DFT results

We ran r2SCAN+rVV10 on TiTaSiGe in #25 (-2% uniaxial strain along [010]) and found that its density of states within about 0.2 eV of the Fermi level is 0.441 states/eV per atom.